Crystal	Space group	Case	measured	Theory	Remark	Result
Ba4GeBr4	P-43m	S substituting for Br (site 2 of 2), 12.5% S	-	GGA-PBEsol	-	unit cell dimension a 7.414 Å; average nearest-neighbor distance at the 4-coordinate dopant site 2.974 Å; relative change in volume per atom -0.651 %
AlB₃N₃P	No. 8	(010) surface, 7.0 Å slab	-	GGA-PBEsol	-	γ_surf 1.18 J/m^2
Sb₂SeTe₂	No. 1	neutral interstitial O, 30-atom supercell, referenced to the pure elements	-	r²SCAN+D3(BJ)	-	formation energy E_f -0.85 eV
PdNiGeSi	Pmn21	(010) surface, 17.2 Å film	-	r²SCAN	-	work function 4.85 eV
BiSbSeTe₂	No. 10	nanosheet, 2-layer	-	rev-vdW-DF2	-	energy of cleavage 0.34 J/m^2
HfGe₂Si₃N₈	No. 8	-	-	GGA-PBE	-	electron effective mass m* 0.30 m_0
SnSi5C6	P31m	Fe substituting for Si (site 2 of 2), 1 in 15	-	r²SCAN	-	substitutional energy 3.57 eV
RbAsF₆	No. 148	neutral F monovacancy, 24-atom supercell, referenced to the pure elements	-	SevenNet-l3i5+D3(BJ) (machine-learned potential)	-	formation energy E_f 3.74 eV
EuTe	No. 225	-	ordered moment = 6.94 μB (NaCl type, for Eu, extrapolated to 0 K)	LDA	-	avg. Fermi velocity vF 1.669 10⁵ m/s; maximum local spin moment 6.768 Bohr magnetons
CaF₂	-	(010) thin film, thickness ≈ 7 Å, Cl substituted for the outermost F	-	GGA-PBE	-	electron affinity 2.31 eV
YAlO3	Imma	Ti substituting for Y, 1 in 8	-	GGA-PBE	-	total magnetic moment per cell 1 Bohr magnetons; maximum local spin moment 0.891 Bohr magnetons
tetragonal BaO₂	No. 139	(001) surface, 13.8 Å slab	-	MS2	-	IP 4.56 eV
TiVO₃	No. 161	-	-	GGA-PBE	-	V/N 10.3 Å^3/atom
ThCr2Si2-type BaRu₂As₂	-	(101) surface, 7.8 Å slab	-	GGA-PBEsol	-	γ_surf 1.42 J/m^2
Cd₂HgS₃	No. 156	Hg-site Ga, 1-in-4 replacement	-	GGA-PBE	-	unit cell dimension a 4.200 Å; c-axis length 10.24 Å; average nearest-neighbor distance at the 4-coordinate dopant site 2.376 Å; relative change in volume per atom -0.753 %
Co₂HfSi₂	No. 139	neutral Hf monovacancy, 25-atom supercell, -1.5% in-plane biaxial strain, (001)-oriented in the ordered crystal's frame	-	GGA-PBE	-	average outward breathing displacement of the defect's nearest neighbours -0.003 Å; greatest distance moved by any host atom 0.082 Å
AuIn₂Sb₂	No. 13	(001) surface, 8.6 Å slab	-	PBE+D3(BJ)	doubtful: it includes the strain energy of another functional's geometry	γ_surf 0.67 J/m^2
Li2MgPb	Fm-3m	neutral Mg vacancy, 32-atom cell, from the pure elements	-	GGA-PBEsol	doubtful	formation energy E_f 0.19 eV
TiTaC₂	No. 166	(11-20) surface, 7.7 Å slab	-	GGA-PBEsol	-	γ_surf 3.80 J/m^2
SbInSe₂Te	-	nanosheet	-	HSE06	doubtful	IP 4.99 eV
AlB₂	No. 191	Al-site Fe, 1-in-8 replacement	-	GGA-PBE	doubtful: it includes the strain energy of another functional's geometry	substitutional energy -0.14 eV
Pd₂InSb	-	(100) thin film, about 8 Å thick, orientation given in the ordered crystal's axes, with tin in place of the outermost indium	-	r²SCAN	-	density of states within about 0.2 eV of the Fermi energy 0.396 states/eV per atom
TaMoN₂	No. 143	Mo-site Sn (site 2 of 3), 1-in-9 replacement	-	r²SCAN+SOC	-	density of states within about 0.4 eV of the Fermi energy 0.449 states/eV per atom
HfWN2O2	Pc	-	-	GGA-PBEsol	doubtful	electron effective mass m* 0.94 m_0